Simulation summary

DFT (PBEsol) gives tetragonal Ti2NiPtAl10 intermetallic (No. 139) a formation energy per atom of -0.47 eV per atom.
TM gives a neutral In vacancy (site 2 of 5) in monoclinic Ga2In5P3As4 (No. 8) (periodic cell with 42 atoms) (remark: doubtful: the moment doesn't fit the electron count, so bands are partly filled on this k-mesh) a M_tot per cell of 0.587 Bohr magnetons and a largest single-site spin moment (m_max) of 0.117 Bohr magnetons.